{"formula": "Ag3SbTe4", "sg": "Pmn21", "case": "Si substituting for Sb, 1 in 4", "xc": "BEEF-vdW", "remark": "doubtful: it includes the strain energy of another functional's geometry", "substitution energy E_sub [eV]": -0.2}
{"formula": "defect chalcopyrite HgAl2S4", "case": "cadmium at the aluminum position (Cd(Al)) (site 1 of 2), 1 out of 10", "xc": "PBEsol", "substitution energy E_sub [eV]": 2.9}
{"formula": "LaIrNi2", "sg": "R3m", "case": "manganese at the iridium position (Mn(Ir)), 1 out of 8", "xc": "r2SCAN", "substitution energy E_sub [eV]": 0.9}
{"formula": "LaCo5P3", "sg": "Cmcm", "case": "arsenic at the phosphorus position (As(P)) (6-fold site), 1 out of 12", "xc": "r2SCAN+SOC", "remark": "doubtful: it includes the strain energy of another functional's geometry", "substitution energy E_sub [eV]": 0.8}
{"formula": "MAX-phase Zr2InN", "case": "sodium at the zirconium position (Na(Zr)), 1 out of 16", "xc": "r2SCAN+SOC", "remark": "doubtful: it includes the strain energy of another functional's geometry", "substitution energy E_sub [eV]": 2.0}
{"formula": "Pt2PdNi6", "sg": "P4_2/mnm", "case": "manganese at the palladium position (Mn(Pd)), 1 out of 4", "xc": "PBEsol", "substitution energy E_sub [eV]": -0.5}
{"formula": "WH", "sg": "P-3m1", "case": "molybdenum at the tungsten position (Mo(W)), 1 out of 18", "xc": "r2SCAN", "substitution energy E_sub [eV]": -0.4}
{"formula": "HfZr3S6", "sg": "C2/m", "case": "carbon at the sulfur position (C(S)) (site 2 of 2), 1 out of 18", "xc": "r2SCAN+SOC", "remark": "doubtful: it includes the strain energy of another functional's geometry", "substitution energy E_sub [eV]": 2.6}
{"formula": "pyrite-type PdN2", "case": "ruthenium at the palladium position (Ru(Pd)), 1 out of 16", "xc": "PBEsol", "remark": "doubtful", "substitution energy E_sub [eV]": 0.0}
{"formula": "Ta2Co", "sg": "I4/mcm", "case": "In substituting for Ta, 1 in 16", "xc": "PBEsol", "substitution energy E_sub [eV]": 1.0}
{"formula": "ScInGa2O6", "sg": "Cm", "case": "nitrogen at the oxygen position (N(O)) (next to 3 Ga), 1 out of 18", "xc": "SCAN+rVV10", "remark": "doubtful: it includes the strain energy of another functional's geometry", "substitution energy E_sub [eV]": 4.4}
{"formula": "K2Li2RhO4", "sg": "C2/m", "case": "selenium at the oxygen position (Se(O)) (3-fold site), 1 out of 16", "xc": "SevenNet-l3i5+D3(BJ) (machine-learned potential)", "substitution energy E_sub [eV]": 2.9}